Ti2AlN [P63/mmc], +1% uniaxial strain along [1-100] / HLE17 / density of states N(E) averaged over approximately EF ± 0.2 eV: 0.525 states/eV per atom
Mo2CuRuNi2Ga2 [C222] / DFT (LDA) / density of states N(E) averaged over approximately EF ± 0.2 eV: 0.788 states/eV per atom